1. NbCrBa2S6 (C2/m, monoclinic), vacancy-mediated S self-diffusion, ion charge: -2, path: the easiest: HSE06 on a learned potential's paths diffusion energy barrier 0.71 eV
2. zinc oxide, interstitial vanadium diffusion, doubly positive, unpaired electrons: 3: RPA+ on HSE06's orbitals (remark: In r2SCAN a form with the displaced host atom further from the guest, or the host further rearranged, lies up to 0.2 eV below the lowest compact form; At the lowest form or the saddle a carrier is only weakly bound, and spreads over much of the supercell; In earlier runs, with structures that HSE06 relaxed itself, its barrier was 1.11 eV, so r2SCAN's may not suit this or the later methods; HSE06's gap at that k-point is only 0.49 eV in one structure, and the RPA is unsure at small gaps; HSE06's own value at that k-point differs by 0.69 eV from that with the cell's usual sampling, so the defect's levels disperse or its state differs; The program warned of gap_may_close; this method missed its lab check) ΔE_m for migration in the (0 0 1) plane 0.78 eV
3. double perovskite calcium magnesium tungstate, vacancy-mediated Mg self-diffusion, ion charge: 2, path: the easiest: r2SCAN on a learned potential's paths diffusion energy barrier 5.73 eV
4. boron arsenide (F-43m, cubic), Sn_i diffusion, zinc-blende, net charge 0: HSE06 3D migration barrier 2.85 eV
5. tin dioxide (P42/mnm, tetragonal), vacancy-assisted diffusion of substitutional Cl on O sites, rutile, triply positive: r2SCAN 3D migration barrier 1.84 eV, highest saddle-point energy for solute jumps 1.35 eV
6. yttria (Ia-3, cubic), vacancy-assisted diffusion of substitutional N on O sites, bixbyite, singly negative: HSE06 (remark: At the highest saddle the closed shell isn't the lowest electronic state) 3D migration barrier 2.64 eV, highest saddle-point energy for solute jumps 2.64 eV
7. CuBa2O3 (Immm, orthorhombic), Ba_i diffusion, ion charge: 2, path: the easiest: r2SCAN on a learned potential's paths diffusion energy barrier 1.39 eV
8. titanium dioxide (P42/mnm, tetragonal), vacancy-assisted diffusion of substitutional C on O sites, rutile, net charge 0: HSE06 (remark: The test that the top is a first-order saddle didn't settle) 3D migration barrier 1.49 eV, highest saddle-point energy for solute jumps 1.25 eV
9. HZO (Pc, monoclinic), Be_i diffusion, ordered ferroelectric, doubly positive: HSE06 E_m along [1 0 0] 0.91 eV
10. zirconium dioxide (P21/c, monoclinic), Hf_i diffusion, monoclinic, net charge +4: r2SCAN E_m along [1 0 0] 2.19 eV, upper limit of the migration energy within the (0 1 0) plane 2.28 eV, E_m (3D, upper bound) 2.31 eV
11. zinc selenide, Ni_i diffusion, net charge 0: r2SCAN 3D migration barrier 0.49 eV
12. gallium arsenide, P_i diffusion, singly negative: RPA+ on r2SCAN's orbitals 3D migration barrier 0.89 eV
13. gallium phosphide, Ge_i diffusion, net charge 0: HSE06 3D migration barrier 0.96 eV
14. alpha-strontium aluminate, Sr_i diffusion, ion charge: 2, path: the easiest: HSE06 on a learned potential's paths diffusion energy barrier 1.22 eV
15. silicon carbide (F-43m, cubic), vacancy-assisted diffusion of substitutional Ge on Si sites, 3C, singly negative, unpaired electrons: 3: r2SCAN (remark: If the spin changes on the way, to 1 unpaired electrons, the barrier in r2SCAN could be as low as 3.52 eV; If the spin changes on the way, to 1 unpaired electrons, the barrier in HSE06 could be as low as 3.47 eV) 3D migration barrier 3.71 eV, highest saddle-point energy for solute jumps 3.46 eV
16. CaF2 (Fm-3m), Cr migration by the interstitial mechanism, fluorite-type, charge +3, unpaired electrons: 3: HSE06 3D migration barrier 2.06 eV